LDA run on Pb3STeSe (No. 12) finished: highest Γ-point phonon frequency of the simulation cell = 192.1 cm^-1
MACE-MPA-0 (machine-learned potential) run on NiPd4Bi (C2/m) finished: highest Γ-point phonon frequency of the simulation cell = 192.4 cm^-1
HSE06 run on Ba4Li3AgP4 (Imm2) finished: highest Γ-point phonon frequency of the simulation cell = 367.8 cm^-1, BaAgP–BaLiP mixing energy (P63/mmc endmembers as reference) = 0.151 meV/atom
PET-OMat-S (machine-learned potential) run on Y3As2Se (C2/m) finished: highest Γ-point phonon frequency of the simulation cell = 203.4 cm^-1
PET-MAD-S 1.6 (machine-learned potential) run on intermetallic AuLi (No. 51) (remark: doubtful) finished: highest Γ-point phonon frequency of the simulation cell = 350.6 cm^-1
r2SCAN run on magnesium yttrium oxide MgY2O4 (No. 227) finished: highest Γ-point phonon frequency of the simulation cell = 554.3 cm^-1
PET-MAD-S 1.6 (machine-learned potential) run on Ti3Bi (P63/mmc) finished: highest Γ-point phonon frequency of the simulation cell = 283.0 cm^-1
LDA run on BiSbTe3 (No. 12) finished: highest Γ-point phonon frequency of the simulation cell = 160.8 cm^-1
MACE-MPA-0 (machine-learned potential) run on Rh2Al3 (I4/mmm) finished: highest Γ-point phonon frequency of the simulation cell = 366.0 cm^-1
PBEsol run on RbPbBr3 (Pnma) finished: highest Γ-point phonon frequency of the simulation cell = 148.8 cm^-1
r2SCAN+D3(BJ)-ATM run on SnGeO4 (No. 109) finished: highest Γ-point phonon frequency of the simulation cell = 836.6 cm^-1, GeO2–SnO2 mixing energy (P42/mnm endmembers as reference) = 49.54 meV/atom
PET-MAD-S 1.6 (machine-learned potential) run on gold indium bismuth antimonide Au2InBi2Sb (No. 115) finished: highest Γ-point phonon frequency of the simulation cell = 113.2 cm^-1
r2SCAN run on Ga2SeS3 (No. 1) finished: highest Γ-point phonon frequency of the simulation cell = 401.0 cm^-1, GaSe2–GaS2 mixing energy (P1 endmembers as reference) = -16.05 meV/atom
PET-OMat-S (machine-learned potential) run on cobalt gallium selenide CoGa2Se4 (No. 121), in the unit cell of MnGa2Se4 finished: highest Γ-point phonon frequency of the simulation cell = 253.9 cm^-1
r2SCAN run on MgFe2O3 (C2/m) (remark: not the ground state; doubtful: the result may have an error that comes from the set-up or the analysis) finished: highest Γ-point phonon frequency of the simulation cell = 534.9 cm^-1
PBEsol run on Zn2SSe (No. 122) finished: highest Γ-point phonon frequency of the simulation cell = 314.0 cm^-1
PBEsol run on BaPtO3 (C2/m) finished: highest Γ-point phonon frequency of the simulation cell = 605.2 cm^-1
r2SCAN run on Cd2SiO4 (No. 55) finished: highest Γ-point phonon frequency of the simulation cell = 788.2 cm^-1
HSE06+D3 run on CuAgB2O4 (No. 5) finished: highest Γ-point phonon frequency of the simulation cell = 1304 cm^-1, AgBO2–CuBO2 mixing energy (C2/c endmembers as reference) = 16.03 meV/atom
HSEsol run on Si2SnGe (No. 9) finished: highest Γ-point phonon frequency of the simulation cell = 500.2 cm^-1, SiGe–SiSn mixing energy (C2/c endmembers as reference) = 9.777 meV/atom
optPBE-vdW run on calcium lead fluoride CaPbF4 (No. 123) finished: highest Γ-point phonon frequency of the simulation cell = 358.4 cm^-1, CaF2–PbF2 mixing energy (Fm-3m endmembers as reference) = 20.39 meV/atom
r2SCAN run on zinc-blende GaN finished: highest Γ-point phonon frequency of the simulation cell = 686.4 cm^-1
PET-MAD-S 1.6 (machine-learned potential) run on CdGeAs2 (No. 5) finished: highest Γ-point phonon frequency of the simulation cell = 270.6 cm^-1
LDA run on Be2SeS (Imma) finished: highest Γ-point phonon frequency of the simulation cell = 678.1 cm^-1, BeSe–BeS mixing energy (P4/nmm endmembers as reference) = 0.753 meV/atom
PBEsol run on CaSn2Pb2S5 (Imm2) finished: highest Γ-point phonon frequency of the simulation cell = 247.7 cm^-1
HSE06 run on CuInSO (No. 12) finished: highest Γ-point phonon frequency of the simulation cell = 592.1 cm^-1, CuInO2–CuInS2 mixing energy (R-3m endmembers as reference) = 56.42 meV/atom
PET-OMat-S+D3(BJ) (machine-learned potential) run on ScClI2 (No. 8) finished: highest Γ-point phonon frequency of the simulation cell = 420.5 cm^-1
r2SCAN run on Ba2SbAsO6 (No. 225) (remark: doubtful: two programs disagree under PBEsol) finished: highest Γ-point phonon frequency of the simulation cell = 575.4 cm^-1
MACE-MPA-0 (machine-learned potential) run on lanthanum rhodium palladium boride LaRh2PdB (No. 123) finished: highest Γ-point phonon frequency of the simulation cell = 488.9 cm^-1
r2SCAN run on Zn4S3O (No. 215) finished: highest Γ-point phonon frequency of the simulation cell = 399.9 cm^-1, ZnS–ZnO mixing energy (F-43m endmembers as reference) = 76.98 meV/atom
r2SCAN run on cadmium gallium tin arsenide CdGa2SnAs4 (No. 121) finished: highest Γ-point phonon frequency of the simulation cell = 244.5 cm^-1
PET-OMat-S (machine-learned potential) run on In3BiPt (Cm) finished: highest Γ-point phonon frequency of the simulation cell = 142.8 cm^-1